First-principles data

- La₂ZnP (lanthanum zinc phosphide) in Cmcm: r2SCAN+rVV10 d ln M/d ln V 0.52, bulk modulus 58.7 GPa
- Mg2Au8Ge in Immm: r2SCAN meta-GGA ε″ (interband, 0.5 eV) 101, ε″ (interband, 0.75 eV) 59, ε″ (interband, 1 eV) 36, ε″ (interband, 1.25 eV) 25, ε″ (interband, 1.5 eV) 26, ε″ (interband, 2 eV) 16
- TaNi₄Al₃ intermetallic in R3̄m: r2SCAN meta-GGA volume 12.5 Å^3/atom
- ZrCoCu intermetallic in Cmcm: r2SCAN meta-GGA Zr 4d electron count per atom (filled states) 3.2, centroid of the occupied Zr 4d PDOS (EF = 0) -2.24 eV, Co 3d electron count per atom (filled states) 8.0, centroid of the occupied Co 3d PDOS (EF = 0) -1.52 eV, Cu 3d electron count per atom (filled states) 9.7, centroid of the occupied Cu 3d PDOS (EF = 0) -3.29 eV
- NaLi2I2Br in Cmc21: r2SCAN+rVV10 ΔHf -1.48 eV/atom
- YCoZn in C2/m: r2SCAN meta-GGA electric field gradient Vzz at Y 3.11 ×10²¹ V/m², (Vxx − Vyy)/Vzz at the Y site 0.76, electric field gradient Vzz at Co 3.73 ×10²¹ V/m², (Vxx − Vyy)/Vzz at the Co site 0.24, magnitude of the Co quadrupole coupling constant 37.9 MHz, Co NQR frequency ν_NQR (highest line) 8.06 MHz
- Na2PbHf3O8 in R3m: r2SCAN meta-GGA volume 14.9 Å^3/atom
- Rb₃Ca₂F₇ (rubidium calcium fluoride) in I4/mmm: HSE06 hybrid DFT calculated energy band gap 8.21 eV
- LiTlPb₂Br₆ (lithium thallium lead bromide) in R3: r2SCAN shifted to the HSE06 gap + SOC static refractive index n(0) 2.20, optical dielectric constant 4.83, n at 589 nm 2.38, long-wavelength birefringence 0.018, birefringence at 589 nm 0.018, E_onset (direct absorption, α = 1/μm) 2.53 eV
- KZnPuCl6 in P-31c: r2SCAN+rVV10 shifted to the HSE06 gap E_onset (direct absorption, α = 1/μm) 5.45 eV, calculated offset of the absorption onset above the band gap 1.85 eV, E_onset (direct absorption, α = 10/μm) 6.18 eV, linear absorption coefficient (direct transitions, 589 nm) 0.00 per μm, ideal PCE at 0.5 μm absorber thickness (direct transitions only) 0.1 %
- BaRh₂SnGe (barium rhodium tin germanide) in I4mm: r2SCAN meta-GGA plasma energy ħω_p 3.17 eV, Fermi velocity vF (rms) 5.92 ×10⁵ m/s, λ × ρ0 30.5 ×10⁻¹⁶ Ω m², lowest plasma frequency ωp 2.71 eV, maximum plasma frequency 3.93 eV, resistivity–mean free path product along the best axis 24.1 ×10⁻¹⁶ Ω m²
- La₆Ag₃N₂ (lanthanum silver nitride) in I4/mmm: r2SCAN meta-GGA hyperbolic bandwidth 0.00 eV, average interband ε₂ between 800 and 2500 nm 33